DFT results

When GeZr$_{2}$SiO$_{8}$ (space group No. 65) (Cmm2 configuration, 80% heteroatomic pairs) is calculated with MACE-MPA-0 (machine-learned potential), the ΔE relative to the Cmm2 ordered structure (60% unlike pairs) is -2.285 meV per atom.